DFT results

| compound | space group | system | method | result |
|---|---|---|---|---|
| SrZn2Sb2 | P-3m1 | neutral Sr vacancy, 30-atom cell, from the pure elements | DFT-PBEsol | defect formation energy 3.34 eV |
| WSiC2 | P63mc | (11-20) surface, 4.7 Å film | DFT-PBE | surface energy 1.97 J/m² |